Calculated properties

tetragonal OsCuSr₂O₆ in I4/m, (100) face, 10.7 Å film by r2SCAN (remark: doubtful) -> net magnetization 0.20 μ_B/atom
NiPSe3 in R-3 by r²SCAN+D3(BJ) (remark: not the ground state) -> net magnetization 0.40 μ_B/atom
tetragonal SnFe₈ in I4/mmm, (001) face, 7.1 Å film by HSE06 -> net magnetization 2.66 μ_B/atom
trigonal CrAg₂O₂ in P3̄m1, (101̄0) face, 5.0 Å film by PBEsol -> net magnetization 0.52 μ_B/atom
AgRhTi₄, film with its surfaces parallel to the (110) planes, about 8 Å thick, with Au for the outermost Rh by LDA -> net magnetization 0.23 μ_B/atom
BaNiF6, (11-20) film, about 11 Å thick, with Cl for the outermost F by HSE06 (remark: doubtful: the run may have ended in a false, metastable or unconverged electronic or spin state) -> net magnetization 0.10 μ_B/atom
tetragonal Ir₄Fe₅ in I4/mmm by PBEsol -> net magnetization 0.89 μ_B/atom
tetragonal Ni₆RhW in I4/mmm, (100) face, 7.3 Å film by PBEsol -> net magnetization 0.03 μ_B/atom
tetragonal Rh₆Mn₄InLi in I4/mmm by v2-sregTM -> net magnetization 1.32 μ_B/atom
tetragonal ZnPt₂Fe in P4/mmm by r2SCAN -> net magnetization 0.94 μ_B/atom
rhombohedral Sn₂VNb₄ in R3̄m by PBEsol -> net magnetization 0.12 μ_B/atom
orthorhombic FeReP in Pnma, (010) face, 3.7 Å film by r2SCAN -> net magnetization 1.12 μ_B/atom
monoclinic Ni₈Co₄Fe in C2/m, (110) face, 9.5 Å film by HISS (remark: doubtful: the cells may be in different spin or electronic states, so their differences needn't come from the stated change) -> net magnetization 1.38 μ_B/atom
GdP (gadolinium phosphide), film with its surfaces parallel to the (001) planes, about 8 Å thick, with Y for the outermost Gd by HSE06 -> net magnetization 1.16 μ_B/atom
orthorhombic CrInO₃ in Pnma, (001) face, 5.2 Å film by HLE17 (remark: not the ground state) -> net magnetization 0.60 μ_B/atom
tetragonal Ni₂PtCoFe₂ in P4mm by PBEsol -> net magnetization 1.43 μ_B/atom
CoPtNi3 in R3m, (11-20) surface, 3.9 Å film by LDA -> net magnetization 0.89 μ_B/atom
Rb2OsCl4Br2 in I4/mmm, (101) surface, 11.6 Å film by LDA -> net magnetization 0.22 μ_B/atom
trigonal CrMgRbF₆ in P312, (112̄0) face, 7.8 Å film by r2SCAN -> net magnetization 0.33 μ_B/atom
hexagonal CoKCl₃ in P6₃/mmc by PBEsol -> net magnetization 0.60 μ_B/atom
Co3Pt4Ni2 in C2/m by HSE06 -> net magnetization 1.07 μ_B/atom
cubic CoRuMnV in F4̄3m, (110) face, 4.1 Å film by PBEsol+SOC (remark: doubtful) -> net magnetization 0.92 μ_B/atom
CaMnFeSi2 in I-4m2, (100) surface, 7.7 Å film by PBEsol -> net magnetization 0.70 μ_B/atom
AgNi3In in C2/m by TM -> net magnetization 0.13 μ_B/atom
triclinic Co₂Ir₃Ru in P1̄ by LDA (remark: not the ground state) -> net magnetization 0.15 μ_B/atom
VCoSi in R-3m, (11-20) surface, 5.6 Å film by r²SCAN+rVV10 -> net magnetization 0.45 μ_B/atom
hexagonal Ni₃Mg in P6₃/mmc by r2SCAN -> net magnetization 0.36 μ_B/atom
Cr4Ru8Be3Sn in Pm-3m by HSE06 -> net magnetization 0.17 μ_B/atom
orthorhombic VTiO₄ in Pmma, (100) face, 7.6 Å film by PBEsol -> net magnetization 0.14 μ_B/atom
MoNi2, (001) film, about 11 Å thick, with Co for the outermost Ni by r2SCAN -> net magnetization 0.65 μ_B/atom
tetragonal U₂SbN₂ in I4/mmm, (100) face, 7.6 Å film by r2SCAN -> net magnetization 0.29 μ_B/atom
rhombohedral GdRbO₂ in R3̄m by PBEsol+SOC -> net magnetization 1.74 μ_B/atom